Computed values

With r²SCAN, we obtain for Mo substituting for Al at the Σ3 (112)[1-10] symmetric tilt grain boundary in IrAl with the CsCl structure (solute coverage of one atom per 0.88 nm²) (remark: not checked against measurements) a lowest segregation energy, referenced to a substitutional site in bulk IrAl (negative values favour segregation) of -0.88 eV.
Calculations on P on the Ir site at the coincidence interface between IrAl(110) and O-terminated α-quartz SiO2(0001) (A = 1.27 nm² per solute, coincidence lattice of 10:6 surface meshes, azimuthal rotation 0°, SiO2 strained by 1.4% and -0.6%) with RPBE (remark: not checked against measurements; an idealized interface, with no sites tried inside the SiO2; the partner has distorted) yield a lowest segregation energy, referenced to a substitutional site in bulk IrAl (negative values favour segregation) of -4.68 eV.